electron-impact fragmentation of InF<sub>2</sub> gas into the cation InF⁺ and the atomic anion F⁻ by CCSD(T)//ωB97X-D3(BJ) (remark: not checked against measurements) → thermodynamic threshold (T = 0 K) 9.23 eV
clean RuAl(110), O atom (bonded to C, and to Ru of the surface; one of 3 alike) of intact adsorbed tricarbonyl(2,3-dimethylbutadiene)ruthenium, 1.00 nm⁻² coverage by PBEsol ΔSCF on r2SCAN+rVV10 geometries (remark: its lab check passed, but had no case like this; at best metastable, as a reacted form is lower) → O 1s core-level binding energy relative to E<sub>F</sub> (calibrated against one experimental peak) 531.11 eV
4H-SiC (P6<sub>3</sub>mc), W incorporated on the Si sublattice, quasi-cubic Si site, spin moment 0 μB in charge state +2 and 1 μB in charge state +1 by HISS (remark: this method missed its lab check) → double donor level (+1/+2) above E<sub>v</sub> 1.16 eV, double donor level (+1/+2) below E<sub>c</sub> 2.52 eV
α-cristobalite SiO<sub>2</sub>(101) with 4.9 Q³ silanols/nm², Al atom (bonded to C and 2 Cl, and to O of the surface) of intact adsorbed AlMeCl2, 0.61 nm⁻² coverage by PBEsol ΔSCF on r2SCAN+rVV10 geometries (remark: its lab check passed, but had no case like this; its calibration, in a metal, may not carry over) → Al 2p3/2 core-electron binding energy (CEBE) from the adsorbate-free substrate's vacuum level on a scale anchored to one measured line 80.03 eV
gaseous Ru(dmpd)2, name: bis(2,4-dimethylpentadienyl)ruthenium by binary-encounter-Bethe (BEB) theory on Hartree-Fock orbitals with an ωB97M-V threshold (remark: not checked against measurements; Hartree-Fock's electronic state may differ from DFT's) → 50 eV total electron ionisation (EI) cross-section 37.3 Å², 70 eV total electron ionisation (EI) cross-section 39.5 Å², 100 eV total electron ionisation (EI) cross-section 38.4 Å², 200 eV total electron ionisation (EI) cross-section 30.5 Å², 500 eV total electron ionisation (EI) cross-section 17.9 Å², 1000 eV total electron ionisation (EI) cross-section 10.9 Å²
Pt-for-Ta substitution in amorphous Ta<sub>50</sub>Si<sub>20</sub>N<sub>30</sub>, averaged over sites by PBEsol on r2SCAN geometries (remark: not checked against measurements; a learned potential made the glass) → substitution energy relative to bulk Pt and bulk Ta 1.09 eV
gaseous ZrHF2, name: difluorohydridozirconium by binary-encounter-Bethe (BEB) theory on Hartree-Fock orbitals with an ωB97M-V threshold (remark: not checked against measurements; Hartree-Fock's electronic state may differ from DFT's) → rate coefficient for ionization by electron impact (Maxwell–Boltzmann distribution, k_BT_e = 2 eV) 2.8e-16 m³/s, rate coefficient for ionization by electron impact (Maxwell–Boltzmann distribution, k_BT_e = 3 eV) 1.7e-15 m³/s, rate coefficient for ionization by electron impact (Maxwell–Boltzmann distribution, k_BT_e = 5 eV) 9e-15 m³/s, rate coefficient for ionization by electron impact (Maxwell–Boltzmann distribution, k_BT_e = 10 eV) 4.3e-14 m³/s
Cu<sub>3</sub>Au (Pm-3m), slip by 1/2[1-10] on the (111) plane, interlayer gap 2.22 Å at the cut, pre-stretched by 3% along the slip-plane normal, stress held constant and its work counted by PBEsol on r2SCAN geometries (remark: not checked against measurements) → γ<sub>usf</sub> with in-plane atomic positions held fixed and relaxation along the plane normal 415 mJ/m², generalized stacking fault energy (GSFE) at the end of the slip path, relaxed only normal to the fault plane 110 mJ/m²
GeH<sub>4</sub> adsorbed on the Ir(111)(2×2)-O surface with O in fcc hollows at 1/4 ML, coverage 0.98 per nm², reacted: split into GeH2 (on Ir) and 2 × H (on Ir), 2 Ge-H bonds opened by rev-vdW-DF2 (remark: not checked against measurements; other products may be lower) → energy of reactive adsorption from the gas phase, negative for exothermic adsorption -2.24 eV
Langmuir–Hinshelwood step Zn(C<sub>2</sub>H<sub>5</sub>)<sub>2</sub>* + MoO<sub>2</sub>Br<sub>2</sub>* → Zn(C<sub>2</sub>H<sub>5</sub>)<sub>2</sub>Br* + MoO<sub>2</sub>Br* on Mo(110) by harmonic transition-state theory on RPBE//rev-vdW-DF2 (remark: no saddle, and the path may rise further; a reactant or product has no intact minimum) → log10 of the forward rate constant in s⁻¹ at 200 °C, per site at unit coverages -0.1, log10 of the forward rate constant in s⁻¹ at 300 °C, per site at unit coverages 2.0, log10 of the forward rate constant in s⁻¹ at 400 °C, per site at unit coverages 3.4
a-InGaZnO<sub>4</sub>, Zn atom (bonded to 4 O; to 5 O without the defect; 3.78 Å from the defect) at an O vacancy holding two H (charge +2; as one H on metal and a hydroxyl; the missing O was bonded to 2 In, 1 Ga and 1 Zn; nearest metals In at 2.0 Å, Zn at 2.1 Å, Ga at 2.3 Å, In at 2.8 Å and Zn at 3.2 Å) by DFT-r2SCAN (remark: such values missed their lab check; a learned potential made the glass) → nuclear quadrupole coupling constant C_Q of ⁶⁷Zn -23.3 MHz, electric-field-gradient (EFG) asymmetry η 0.35
a free-standing (010) film of 4 cation layers cut from antipolar orthorhombic (Pbca) HfO2, indexed on a 10.0 × 5.2 × 5.0 Å cell, bare by HSE06 on r2SCAN+rVV10 geometries (remark: not checked against measurements; it may have no barrier to the lower form; only metastable) → surface energy σ (mean of both faces) 1.72 J/m², relative energy with the bulk monoclinic (P21/c) phase set to zero 731.7 meV per cation, magnitude of the vacuum-level step across the film 0.00 eV
gaseous SnCl3(OH), name: trichloro(hydroxo)tin by ωB97M-V without VV10//ωB97X-D3(BJ) (remark: not checked against measurements) → mean static electronic polarizability ⟨α⟩ 12.3 Å^3
CH<sub>3</sub>NCH<sub>2</sub>_ad → CH<sub>3</sub>NCH_ad + H_ad on TiSi<sub>2</sub>(021) (C49 phase, Si termination, axes b > c > a) by harmonic transition-state theory on RPBE//rev-vdW-DF2 → log10 of the forward rate constant in s⁻¹ at 200 °C 6.5, log10 of the forward rate constant in s⁻¹ at 300 °C 7.6, log10 of the forward rate constant in s⁻¹ at 400 °C 8.5, common logarithm of the rate constant of the back reaction in s⁻¹ per site, at 300 °C and unit coverages 4.4, log10 of the reaction probability per gas-surface collision at 300 °C -4.9
(110) silicon with a nitrided SiO<sub>2</sub> dielectric, Si atom (bonded to 3 Si at 2.31 to 2.33 Å; 0.0 Å from the defect's centre; 1.3 Å into the Si from the interface) at a Si dangling bond (backed by three Si, a centre of the Pb family) (charge +1; 1.3 Å into the Si from the interface) in a stack by DFT-HSE06 (remark: one small model of the interface) → ground-state Si partial charge from intrinsic atomic orbitals 0.13 e
amorphous Ga-Zn oxide (Ga:Zn = 1:2), Zn atom (with a share of the trapped electrons; neighbours O at 1.94, 2.03 and 2.07 Å; nearest metal Zn at 2.59 Å; 4.35 Å from the defect) at interstitial H (charge -1; as a hydroxyl; nearest metals Zn at 2.3 Å, Zn at 2.4 Å, Ga at 2.6 Å, Ga at 2.6 Å and Ga at 2.9 Å) by LAK on r2SCAN geometries (remark: such values missed their lab check; a learned potential made the glass; metals trap two of the electrons, and in HSE06 such forms are almost never as stable as charge +1) → nuclear quadrupole coupling constant C_Q of ⁶⁷Zn 22.6 MHz, electric-field-gradient (EFG) asymmetry η 0.44
tetragonal PbTiO3 (P4mm), interstitial F by DFT-r2SCAN → d<sub>NN</sub>(F–Pb) at q = +3 2.08 Å, d<sub>NN</sub>(F–Ti) at q = -1 2.12 Å
amorphous mixed oxide of indium, gallium and zinc in the atomic proportions 2:1:2, Zn atom (bonded to 5 O; to 4 O without the defect; 3.10 Å from the defect) at an O vacancy holding two H (charge +2; as one H on metal and a hydroxyl; the missing O was bonded to 1 In, 1 Ga and 2 Zn; nearest metals Zn at 1.8 Å, Zn at 2.0 Å, Ga at 2.2 Å, In at 2.9 Å and Zn at 3.3 Å) by HSE06 on r2SCAN geometries (remark: such values missed their lab check; a learned potential made the glass) → nuclear quadrupole coupling constant C_Q of ⁶⁷Zn 25.7 MHz
surface reaction Ti(CH<sub>3</sub>CH(CH<sub>3</sub>)OH)(NH)(ads) → Ti(NH)(ads) + CH<sub>3</sub>CH(CH<sub>3</sub>)OH(ads) on TiN(100) with mixed N/Ti termination by rev-vdW-DF2 → d<sub>TS</sub>(Ti-O), breaking bond 3.82 Å, magnitude of the TS imaginary frequency with the slab atoms held fixed 49 1/cm, q<sub>ads</sub>(TS), net Bader charge -0.01 e, ΔE<sub>ZPE</sub>‡ for the forward reaction -0.02 eV
process H<sub>2</sub>O<sub>2</sub> + GeH(OH)(GeH<sub>3</sub>)<sub>2</sub> → H<sub>2</sub>O + GeH(OOH)(GeH<sub>3</sub>)<sub>2</sub> in the aqueous phase, in pure water, 1 M undissociated molecules, continuum solvation only by PBE0-D3(BJ)/SMD//B3LYP-D4 (remark: checked against only a few measurements) → free-energy change ΔG from reactants to products at 25 °C 5.9 kJ mol⁻¹
benzaldehyde adsorbed on Ru(0001), with a full layer of H in fcc hollows, adsorbed as the whole molecule, 0.99 per square nanometre by r2SCAN+rVV10 → Bader net charge on the adsorbed molecule or its fragments -0.01 e, change in work function on adsorption (ΔΦ) -0.23 eV
EtOH adsorbed on bare GaAs(110), coverage 0.74 per nm², intact by rev-vdW-DF2//r2SCAN+rVV10 (remark: the same calculation in r2SCAN+rVV10 missed its lab check) → binding energy to the surface (negative if bound) -0.90 eV
decomposition of surface-bound cyclopentadienyl into an adsorbed CCHCHCHCH ring and one hydrogen adatom on the aluminum-terminated (110) face of Al<sub>3</sub>Ta by RPBE//rev-vdW-DF2 (remark: not checked against measurements) → Δ<sub>r</sub>E for separately adsorbed species 0.92 eV
bixbyite In<sub>2</sub>O<sub>3</sub>, complex of an O-site vacancy and Mg incorporated on the In sublattice, +2 charge state, spin-1/2, at the In site with 6 O neighbors at an average distance of 2.19 Å, near-C1 symmetry by DFT-HSE06 → summed spin population Σρ(In) -0.02 electrons, summed spin population Σρ(Mg) -0.01 electrons, summed spin population Σρ(O) 1.03 electrons